Within ωB97X-D3(BJ), gaseous GaHCl2⁻ (doublet, anion of: dichlorohydridogallium) is found to have a R_Ga–H of 1.611 Å, a r(Ga-Cl) (center to ligand) of 2.280 Å, a Cl-Ga-Cl bond angle of 106 ° and a Cl–Ga–H angle of 107 °.
the gas-phase ligand-exchange reaction GaF3 + BH3 → GaHF2 + BH2F was studied in ωB97X-D3(BJ), where its length of the newly formed Ga–H bond in the first product equals 1.54 Å, its BO_Mayer(Ga–H) of the new bond in product 1 equals 0.97, its Hirshfeld partial charge on the Ga atom of the first product equals 0.68 e, its B-F distance (new bond, second product) equals 1.32 Å, its Mayer bond order of the second product's new boron–fluorine bond equals 1.21 and its B Hirshfeld charge (product 2) equals 0.26 e.
Within ωB97X-D3(BJ), gaseous GaH(NMe2)⁺ (singlet, cation of: (dimethylamido)hydridogallium) is found to have a r(Ga-H) (center to ligand) of 1.509 Å, a R_Ga–N of 1.739 Å and a H–Ga–N angle of 180 °.
Within ωB97X-D3(BJ), gaseous GaHMeCl⁺ (doublet, cation of: chlorohydrido(methyl)gallium) is found to have a r(Ga-H) (center to ligand) of 1.528 Å, a R_Ga–C of 2.294 Å, a R_Ga–Cl of 2.054 Å, a C–Ga–Cl angle of 103 °, a C–Ga–H angle of 105 ° and a Cl–Ga–H angle of 152 °.
gaseous GaH2(NMe3)⁺ (singlet, cation of: dihydrido(trimethylamine)gallium) was studied in ωB97X-D3(BJ), where its r(Ga-H) (center to ligand) equals 1.541 Å, its R_Ga–N equals 2.013 Å, its H-Ga-H bond angle equals 142 ° and its H–Ga–N angle equals 109 °.
Within ωB97X-D3(BJ), gaseous GaH(OEt) (name: ethoxohydridogallium) is found to have a r(Ga-H) (center to ligand) of 1.595 Å, a R_Ga–O of 1.792 Å and a H–Ga–O angle of 113 °.
Within ωB97X-D3(BJ), gaseous GaH(OH)2⁺ (doublet, cation of: hydridodihydroxogallium) is found to have a r(Ga-H) (center to ligand) of 1.511 Å, a r(Ga-O) (center to ligand) of 1.833 Å, a H–Ga–O angle of 142 ° and an O-Ga-O bond angle of 76 °.